Compound & System & Method & Remark & Result \\
\hline
H_i near the a-SiO$_{2}$/1L-MoS$_{2}$ interface & depth 0.4 Å in 1L-MoS$_{2}$ (from interface 2), 1 O neighbours at q = +1, 1 S neighbours at q = -1 & r2SCAN+rVV10 & one site in one model; includes a wider rearrangement of the stack; the same calculation in HSE06 missed its lab check & effective U for charge state 0 -0.15 eV \\
Rh(hfac)(CO)$_{2}$(ads) → Rh(CF$_{3}$C(O)CC(CF$_{3}$)O)(CO)$_{2}$(ads) + H(ads) on Rh(111) bearing 5.7 NH per square nanometre & 1.57 nm² cell, hfac: hexafluoroacetylacetonate & r2SCAN+rVV10//rev-vdW-DF2 & the same calculation in rev-vdW-DF2 missed its lab check on clean surfaces' barriers; the barrier may be too high, as the path starts above the reactants' lowest state; the slab's lower magnetic state isn't used & activation barrier relative to the adsorbed reactant 1.86 eV; energy of the activated complex relative to the reactant in the gas phase -1.49 eV; change in transition-state energy from the clean surface, with both energies relative to the gas 1.28 eV \\